Simulation summary

Compound; Theory; Remark; d_min(adatom–Ti) at the saddle point of the lowest-energy hopping path [Å]; z_TS − z_top(clean) for the lowest-barrier hop [Å]; Magnitude of the adatom's Hirshfeld magnetic moment (spin only) at the easiest hop's transition state [Bohr magnetons]
lone Ni adatom on 3% biaxially compressed Ti(0001); DFT-PBEsol; "the program warned about an electronic state; the clean slab's structure differs between functionals"; 2.25; 1.30; 0.00